Computed values

| Compound | Space group | Functional | Result |
|---|---|---|---|
| monoclinic Pt1 Rh1 Se4 | P2/m | r2SCAN+rVV10 | N(E$_{F}$) with SOC 0.25 per eV per atom |
| Ta$_{6}$S | C2/c, No. 15 | r²SCAN | N(E$_{F}$) with SOC 0.54 per eV per atom; cohesive energy per atom with spin-orbit coupling (SOC) 7.19 eV/atom |
| Ta$_{2}$Te$_{2}$Se | C2/m, No. 12 | r2SCAN+rVV10 | N(E$_{F}$) with SOC 0.30 per eV per atom |
| UNi2B2C | I4/mmm | r²SCAN | N(E$_{F}$) with SOC 0.80 per eV per atom |
| Bi$_{10}$Te$_{3}$ | R$\bar{3}$m, No. 166 | r2SCAN+rVV10 | N(E$_{F}$) with SOC 0.05 per eV per atom |
| Tl$_{3}$PdSr$_{4}$ | P4/mmm, No. 123 | r²SCAN | N(E$_{F}$) with SOC 0.21 per eV per atom |
| PdTa$_{2}$Te$_{6}$ | C2/m, No. 12 | r2SCAN+rVV10 | N(E$_{F}$) with SOC 0.29 per eV per atom |
| PaHCl2 | R3m | r2SCAN+rVV10 | N(E$_{F}$) with SOC 0.04 per eV per atom |